Simulation summary

We ran DFT-PBEsol on a monoclinic Li₂Ga₂Se₃S(010) slab (Cm, no. 8) (film 7.9 angstroms in thickness) and found that its mean distance to the nearest neighbour is 2.349 Å, its distance between the film's outermost nuclei is 7.155 Å and its shortest distance between two atoms is 2.262 Å.
When an isolated sheet of In₃AlGa₂Se₄Te₂ is calculated with DFT-r2SCAN, the mean distance to the nearest neighbour is 2.547 Å, the height between the outermost atoms is 5.510 Å, the lattice constant a is 3.992 Å, the lattice constant b is 20.73 Å, the mean distance from Ga to its 4 nearest neighbours is 2.560 Å and the mean distance from Al to its 4 nearest neighbours is 2.510 Å.
We ran DFT (LDA) on the (001) surface of InGaAlN3 (P21) (4.9 Å film) and found that its mean distance to the nearest neighbour is 1.854 Å, its distance between the film's outermost nuclei is 3.495 Å and its shortest distance between two atoms is 1.779 Å.
When a (101̄0) slab of hexagonal WN (tungsten mononitride) (P6₃mc, no. 186) (film 7.5 angstroms in thickness) is calculated with DFT (LDA), the mean distance to the nearest neighbour is 1.955 Å, the distance between the film's outermost nuclei is 5.854 Å and the shortest distance between two atoms is 1.901 Å.